With scalar-relativistic r2SCAN, we obtain for an isolated pair of neutral Ni and Bi atoms (lowest electronic state found, the interaction energy over the bare nuclei's repulsion) (remark: not checked against measurements) a screening function at r = 0.35 Å of 0.0856, a screening function at r = 0.4 Å of 0.0672, a screening function at r = 0.45 Å of 0.0535, a screening function at r = 0.5 Å of 0.0428, a screening function at r = 0.6 Å of 0.0272 and a screening function at r = 0.7 Å of 0.0178.
With scalar-relativistic r2SCAN, we obtain for a two-atom system of uncharged O and Na in free space (lowest electronic state found, the interaction energy over the bare nuclei's repulsion) (remark: not checked against measurements) a screening function at r = 0.7 Å of 0.0420, a screening function at r = 0.8 Å of 0.0297, a screening function at r = 0.9 Å of 0.0219, a screening function at r = 1 Å of 0.0166, a screening function at r = 1.1 Å of 0.0122 and a screening function at r = 1.2 Å of 0.00786.
With scalar-relativistic r2SCAN, we obtain for a two-atom system of uncharged Pd and In in free space (lowest electronic state found, the interaction energy over the bare nuclei's repulsion) (remark: not checked against measurements) a screening function at r = 0.8 Å of 0.0153, a screening function at r = 0.9 Å of 0.0107, a screening function at r = 1 Å of 0.00768, a screening function at r = 1.1 Å of 0.00549, a screening function at r = 1.2 Å of 0.00392 and a screening function at r = 1.3 Å of 0.00275.
Calculations on a two-atom system of uncharged Be and Ba in free space (lowest electronic state found, the interaction energy over the bare nuclei's repulsion) with scalar-relativistic r2SCAN (remark: not checked against measurements) yield a screening function at r = 2.6 Å of -0.000179.